Calculated properties

| Formula | Symmetry | Case | Method | Remark | Result |
|---|---|---|---|---|---|
| Mo(NH2)Br2* dissociation to MoBr2* + NH2* on β-Mo2N(001) (Mo/N termination) | - | - | harmonic transition-state theory on RPBE//rev-vdW-DF2 | - | log10(kf/s⁻¹) at 200 °C 9.2; log10(kf/s⁻¹) at 300 °C 9.9; log10(kf/s⁻¹) at 400 °C 10.4; base-10 logarithm of the per-site reverse rate constant in s⁻¹ at 300 °C and unit coverages 8.7 |
| amorphous InGaZnO4 | - | O atom (neighbours Ga at 1.87 Å (which has 5 O), Zn at 1.92 Å (4 O), Zn at 1.96 Å (4 O); 2.66 Å from the defect) at an O vacancy holding two H (charge +1; as two H on metals; the missing O was bonded to 1 Ga and 2 Zn; nearest metals Zn at 1.7 Å, Zn at 2.6 Å, Ga at 3.5 Å, Zn at 3.5 Å and Zn at 3.5 Å) | LAK on r2SCAN geometries | a learned potential made the glass; this form is never the stable one in HSE06 | A_iso(¹⁷O) -35.9 MHz; smallest-magnitude ¹⁷O A-tensor principal component -23.1 MHz; principal value of A(¹⁷O) with the second-largest magnitude -23.5 MHz; ¹⁷O hyperfine principal value (largest in magnitude) -61.1 MHz |
| O vacancy near the monoclinic-HfO2(001)/amorphous-SiO2 interface | - | 0.8 Å into the monoclinic HfO2 from interface 2, at a site bonded to 2 Hf, Fermi level at the VBM of monoclinic HfO2, against O2 molecules | r²SCAN | one site in one model; not checked against measurements | formation energy of the defect with charge q = +2 0.34 eV; formation energy of the defect with charge q = +1 3.19 eV; formation energy of the defect with charge q = 0 6.66 eV; formation energy of the defect with charge q = -1 11.23 eV |
| Si-Si oxidation in the Si(OH)F2-SiH3 silicon cluster model by H2O2(aq) | - | 3 extra explicit H2O, [etchant] = 1 M, multistep oxidation pathway | ωB97M-V/C-PCM//B3LYP-D4 | this method missed its lab check | reactant-complex free energy at 25 °C, referenced to the free reactants 19.3 kJ mol⁻¹; ΔGIM relative to the sum of the isolated reactants (adduct intermediate, T = 25 °C) 54.7 kJ mol⁻¹; free energy of the second transition state (Si–O bond forming, Si–Si and O–O bonds breaking, hydrogen transfer) with respect to the isolated reactants at 25 °C 83.2 kJ mol⁻¹; product-complex free energy at 25 °C, referenced to the free reactants -526.2 kJ mol⁻¹ |
| gaseous SeHMe | - | name: hydrido(methyl)selenium | ωB97M-V//ωB97X-D3(BJ) | not checked against measurements | adiabatic IP 8.89 eV |
| O diffusion into the Al/Ir-terminated IrAl(110) surface | - | O coverage 2.0 atoms/nm², from the most stable surface site to the most stable subsurface site up to 2.15 Å deep | RPBE + harmonic transition-state theory on rescaled rev-vdW-DF2 geometries and vibrations | not checked against measurements | log₁₀ rate constant (s⁻¹) at 200 °C -26.7; log₁₀ rate constant (s⁻¹) at 300 °C -19.7; log₁₀ rate constant (s⁻¹) at 400 °C -14.8 |
| amorphous ZrO2 | - | reaction Zr-O + H2 → Zr-H + H-O of one molecule with one Zr-O bond, at one 2.07 Å bond picked for a low transition state, with the attacked Zr bonded to 6 O, and the leaving O to 3 Zr at angles of 126° and 129° to the bond | r2SCAN+rVV10 | a learned potential made the glass; other bonds change too; the attacked bond doesn't fully break | ZPE(products) − ZPE(free reactant molecule) − ZPE(empty glass) 0.23 eV |
| Ta(CH3O)* on Si-terminated TaSi2(10-12) | - | - | rev-vdW-DF2 | - | adsorbate net charge from Bader charge analysis 0.76 e; ΔΦ upon adsorption (1 adsorbate per 1.53 nm²) -0.61 eV; highest unscaled harmonic adsorbate frequency ω_max 3000 cm-1 |
| the gas-phase dissociation i-C4H10 → iPr + CH3 | - | parent molecule: isobutane | ωB97M-V//ωB97X-D3(BJ) | not checked against measurements | bond dissociation energy at 0 K 3.69 eV |
| wurtzite AlN | - | (0001) film at +2% biaxial strain, uniform polarization reversal through the layered hexagonal structure | GGA-PBEsol | - | ½ΔP on switching, c-axis component 124.0 μC/cm2 |
| bare W(110) | - | reaction Hf(NMe2)4 → C8H23HfN4* + H* (by C-H scission; Hf(NMe2)4 = tetrakis(dimethylamido)hafnium) at a full inhibitor layer of bis(dimethylamino)dimethylsilane (bound by SiMe2(NMe2)2 → SiC4H12N* + C2H6N*; 1.3 per nm²), less one molecule per cell,, 1.48 nm² cell, gas at 10 Pa | transition-state theory on optB88-vdW//r2SCAN+rVV10 | not checked against measurements; with estimated vibrations | log10 of the net turnover frequency in s⁻¹ at 150 °C, neglecting competing reactions 4.1; log10 of the net turnover frequency in s⁻¹ at 250 °C, neglecting competing reactions 4.1; log10 of the net turnover frequency in s⁻¹ at 350 °C, neglecting competing reactions 4.0 |
| an isolated pair of neutral Cr and Tl atoms | - | lowest electronic state found, classical scattering by the repulsive part of the potential, Tl striking Cr at rest, by laboratory energy | scalar-relativistic r2SCAN | not checked against measurements | nuclear stopping cross-section Sn(E) at E = 493 eV 769 eV Å²; nuclear stopping cross-section Sn(E) at E = 1479 eV 1410 eV Å²; nuclear stopping cross-section Sn(E) at E = 4931 eV 2590 eV Å²; nuclear stopping cross-section Sn(E) at E = 14792 eV 4240 eV Å² |
| wurtzite GaN | P63mc | Pt on Ga's site, in its lowest form at each charge | HSE06 | not checked against measurements | relaxation volume for q = -1, EF at the VBM 6.4 Å³; relaxation volume (charge state -1, electron reservoir at the CBM) 0.3 Å³; slope of defect formation energy vs. (001) biaxial tensile strain, charge state -1, Fermi level at VBM -19 meV/%; rate of change of formation energy with axial tensile strain, stress applied along [100] only, charge -1, electron chemical potential at the valence band maximum -7 meV/% |
| gaseous MoCl2(PMe3)⁻ | - | sextet, anion of: dichloro(trimethylphosphine)molybdenum | B2GP-PLYP-D3(BJ)//ωB97X-D3(BJ) | the doublet is spin-contaminated, so the true gap may differ much; a ground state's spin is unsure | spin-state splitting E_doublet − E_sextet (electronic energies) 0.26 eV |
| amorphous In-Ga-Zn oxide (In:Ga:Zn = 3:2:1) | - | In atom (neighbours O at 2.06, 2.10, 2.13, 2.14 and 2.36 Å; nearest metal In at 3.35 Å; 5.59 Å from the defect) at an O vacancy holding one H (charge 0; as H on metal; the missing O was bonded to 1 In, 1 Ga and 1 Zn; nearest metals Ga at 1.9 Å, In at 2.0 Å, Zn at 2.3 Å, In at 2.8 Å and Ga at 3.0 Å) | HSE06 on r2SCAN geometries | a learned potential made the glass; it may ionize in a larger cell; this form is never the stable one in HSE06 | s-orbital spin population in the atom's PAW sphere 0.003 electrons; α minus β p-electron population in the atom's PAW sphere 0.001 electrons; local d spin magnetization in the PAW sphere 0.000 electrons |
| N on O's site in amorphous In2O3 | - | at an O site originally bonded to In at 2.17 Å, In at 2.18 Å, In at 2.29 Å, In at 2.37 Å, Fermi level at the conduction band minimum, against ½N2 and ½O2 | HSE06 | a learned potential made the glass; not checked against measurements, and a related check on crystals missed; a single hole may be bound too weakly; one site in one model | formation energy at charge 0 4.66 eV |
| Ta_4 cluster on monolayer MoS2 | - | lowest-energy structure found, unreacted with the surface | GGA-PBEsol | the same calculation in r2SCAN+rVV10 missed its lab check; rests on an intact structure that is metastable against reacting with the surface | average adatom–adatom binding energy per atom of the cluster, isolated-adatom reference (positive = attractive) 2.46 eV; energy required to detach a single atom from the cluster onto the bare surface as an isolated adatom 3.36 eV; formation energy per atom relative to the bulk metal 2.81 eV; mean adsorption energy per atom relative to free atoms (positive = exothermic) 6.13 eV |
| hydrogenated amorphous silicon-carbon alloy (a-SiC:H) with 42 at.% H (model composition Si40C44H60) | - | one Kr atom, lowest-energy site in one cell, centered 2.44 Å from the nearest atom of the pristine glass, shortest contact Kr–H 2.59 Å | rev-vdW-DF2 on r2SCAN+rVV10 geometries | not checked against measurements; the glass is a bond-switching model | incorporation energy relative to the isolated gas species (negative if bound) -0.05 eV |
| cyclo[CCHCHCHCHCH]* on Mo(111) | - | - | RPBE//rev-vdW-DF2 | the same calculation in rev-vdW-DF2 missed its lab check | reaction energy of formation from gaseous CH4 and gaseous H2 7.22 eV |
| bare RuAl(110) | - | surface Ru atom (bonded to 6 Al and 4 Ru, and to Ti of the adsorbate; 0.1 Å below the adsorbate-free surface's top heavy atom) beside intact adsorbed TiBr4, coverage 1.00 per nm² | r2SCAN on r2SCAN+rVV10 geometries | partly dissociated, with a bond stretched by over 18%; at best metastable, as a reacted form is lower | ground-state q_Bader(Ru) -1.89 e; q_Bader(Ru) with the core hole (hole charge included) -1.81 e |
| the gas-phase dissociative ionization e⁻ + SiCl2(NCMe) → SiCl(NCMe) + Cl⁺ + 2 e⁻ | - | NCMe: acetonitrile | ωB97M-V//ωB97X-D3(BJ) | not checked against measurements | thermodynamic energy threshold E_thr at 0 K 17.15 eV |
| AlH3(N(CH3)3) adsorbed at the Al-terminated (110) face of Al3Ta | - | - | rev-vdW-DF2 | this method missed its lab check | E_ads (negative if bound) -1.60 eV; formation energy taking Al(s), CH4(g), NH3(g) and H2(g) as the reference states 1.01 eV |
| reaction Co(tmeda)* → Co(CH3N(CH2)CH2CH2N(CH3)CH3)* + H* on Si-terminated CoSi2(111) | - | tmeda: tetramethylethylenediamine | optB88-vdW//rev-vdW-DF2 | the same calculation in rev-vdW-DF2 missed its lab check | activation barrier relative to the adsorbed reactant 1.27 eV |
| solid HfI4 | - | chain structure, space group C2/c, 4 formula units per primitive cell | r2SCAN-D4//rev-vdW-DF2 | the same calculation in rev-vdW-DF2 missed its lab check on differences between like compounds; melting and decomposition are ignored; the crystal's vibrations may need more k-points | common logarithm of the equilibrium vapor pressure in Pa at 25 °C 0.5; common logarithm of the equilibrium vapor pressure in Pa at 150 °C 4.8; common logarithm of the equilibrium vapor pressure in Pa at 200 °C 5.8; common logarithm of the equilibrium vapor pressure in Pa at 250 °C 6.7; subl. temp. (VP = 1 mmHg) 335 K |